{"formula": "MoS₂ (2H polytype, P63/mmc) containing 7.7×10²⁰ Sn atoms per cm³ on 4.17% of its Mo lattice sites", "case": "bulk layered material, dopants in the neutral charge state, periodically repeated, pristine-host r2SCAN+rVV10 cell, C2v (mm2) point symmetry at the dopant site, without SOC", "xc": "TASK on r2SCAN+rVV10 geometries", "remark": "not checked against measurements; another form is close in energy, and other methods may prefer it; its carriers are neither clearly free nor bound", "energy of the conduction valley at K relative to the valley between Γ and K (undoped host) [eV]": -0.072, "change on doping in the energy of the conduction valley at K relative to the valley between Γ and K [eV]": 0.054}
{"formula": "reaction Co(acac)2* → Co(acac)* + acac* on Si-terminated CoSi2(111) precovered with 16.1 Si per nm²", "case": "1.49 nm² cell, acac: acetylacetonate", "xc": "harmonic transition-state theory on RPBE//rev-vdW-DF2", "remark": "the barrier may be too high, as the path starts above the reactants' lowest state; the program warned about an electronic state; may be too fast, as any rise to the separated fragments isn't counted", "log10 of the reaction probability per collision from the gas (300 °C)": -15.0}
{"formula": "anatase titanium(IV) oxide", "case": "Co dopant on a Ti site (Co_Ti), total magnetic moment 3 μB for q = +2 and 2 μB for q = +1, metastable configuration at q = +1", "xc": "HISS", "remark": "the same atoms are lower as another defect; the spin is unsure; the carrier changes its orbital on the way; the host also self-traps holes; such barriers missed their lab check, and real ones can be far lower", "Marcus capture barrier (hole capture at charge +1) [eV]": 0.03}
{"formula": "Si(001)-2×1 surface without adsorbates", "case": "band of the symmetric Sn-H stretch of SnH3 bonded to Ge (one mode per cell) at the reacting site after the step SnH4(g) → SnH3* + H* (at neighbouring atoms of two dimers in one row (bare Ge and bare Ge)), cell area 2.4 nm²", "xc": "PBEsol", "remark": "the product may have lower forms", "mean length of the stretching bonds [Å]": 1.714}
{"formula": "WS₂ (tungsten(IV) sulfide)", "case": "S primary knock-on atom (PKA), 2H, bonded to 3 W, 150-atom periodic cell, 0 K, lattice optimised with r2SCAN+rVV10, four-index PKA direction [-0.18 -0.82 1 0.12], 50° from the closest bond, path 0.8 Å from the W atom lying 3.9 Å ahead, ER = 11.9 eV (single run)", "xc": "RPBE on r2SCAN geometries", "remark": "not checked against measurements", "energy stored in the relaxed damage [eV]": 5.90}
{"formula": "amorphous In-Ga-Zn-O (In:Ga:Zn = 2:3:1)", "case": "O atom (bonded to 2 In, 1 Ga and 1 Zn; 3.21 Å from the defect) at interstitial H (charge -1; as H on metal; nearest metals In at 1.7 Å, In at 3.0 Å, Ga at 3.1 Å, Ga at 3.3 Å and Ga at 3.6 Å)", "xc": "LAK on r2SCAN geometries", "remark": "such values missed their lab check; a learned potential made the glass; usually not the lowest form at this charge", "quadrupole coupling C_Q of ¹⁷O [MHz]": -2.37}
{"formula": "zinc-blende Si₀.₅Ge₀.₅", "case": "Ag dopant on a Si site (Ag_Si), ordered-alloy cell, N↑ − N↓ equivalent to 2 μB with defect charge +1 and 1 μB with defect charge 0", "xc": "r2SCAN", "remark": "the spin is unsure; such energies were too low in their lab check", "vertical emission energy if radiative (electron capture at charge +1) [eV]": 0.68, "vertical photoionization energy (hole release from charge +1) [eV]": 0.09}
{"formula": "4H-carborundum", "case": "defect pair of a Si-on-C antisite and a Si-on-C antisite (Si_C–Si_C), global-minimum configuration found for each charge state", "xc": "HSE06", "remark": "not checked against measurements", "lowest principal value of the elastic dipole (positive if it expands the crystal) (charge +2, Fermi level at the valence band top) [eV]": 16.3, "middle principal value of the elastic dipole (positive if it expands the crystal) (charge +2, Fermi level at the valence band top) [eV]": 45.8, "highest principal value of the elastic dipole (positive if it expands the crystal) (charge +2, Fermi level at the valence band top) [eV]": 52.8}
{"formula": "Ru(0001) surface with a 1/4 ML p(2×2) oxygen adlayer in hcp hollow sites", "case": "C atom (in C4H11NSi; bonded to 3 H and C; 3.3 Å above the adsorbate-free surface's top heavy atom) of reacted SiH3(NEt2) (split into C4H11NSi (on O and Ru) and 2 × H (on Ru)), adsorbate coverage of 0.99 per nm²", "xc": "RPBE ΔSCF on r2SCAN+rVV10 geometries", "remark": "its lab check passed, but had no case like this; other products may be lower; the hole is probably overscreened in this small cell", "core-level C 1s binding energy (from the Fermi level, calibrated to one measured line) [eV]": 285.04}
{"formula": "β-Si₃N₄(0001) at a coverage of 6.0 F nm⁻² plus 6.0 NH nm⁻²", "case": "etch step (*N)SiF3 + Cl(g) → *N• + SiClF3(g) (Cl• breaking the last Si-N back bond, from the Si side; once the site has reacted with 2 HF), 1.50 nm² surface cell", "xc": "HSE06-D3(BJ)//r2SCAN+rVV10", "remark": "not checked against measurements", "desorption energy of the gaseous product [eV]": 0.39}
{"formula": "Re (rhenium)", "sg": "P6₃/mmc", "case": "substrate-free layer, 3.11 nm thick, parallel to the (101̄0) plane, slab of 26 atomic layers cleaved to leave Re 0.80 Å above the underlying plane on each face", "xc": "r2SCAN", "remark": "not checked against measurements", "excess energy over the bulk crystal (0 K) [eV/atom]": 0.182, "excess energy per nominal surface area (0 K) [J/m²]": 3.09}
{"formula": "amorphous In-Ga-Zn-O (In:Ga:Zn = 2:1:2)", "case": "In atom (neighbours O at 2.03, 2.12, 2.27, 2.34 and 2.53 Å; H at 1.80 Å; nearest metal Ga at 3.08 Å; 1.8 Å from the defect) at an O vacancy with one H 3.5 Å away (charge -1; as H on metal; the missing O was bonded to 2 In and 1 Zn; the metals nearest to the vacant site are In at 1.6 Å, Zn at 1.7 Å, Zn at 1.8 Å, In at 3.6 Å and Zn at 4.0 Å)", "xc": "LAK ΔSCF on r2SCAN geometries", "remark": "not checked against measurements; a learned potential made the glass; metals trap two of the electrons, and in HSE06 such forms are almost never as stable as charge +1; without the cell's charged background, about 0.2 eV higher per unit of positive charge", "core-level In 3d binding-energy shift (relative to its element's mean in the defect-free film) [eV]": 0.12}